Computed values

formula; symmetry; case; method; volume [Å³/atom]
monoclinic Hf2ZrSnTe8; #10; -; vdW-DF-C09; 30.4
hexagonal Lu2MoN2O2; #187; at 2.5 GPa; CHGNet 0.3.0 (machine-learned potential); 13.1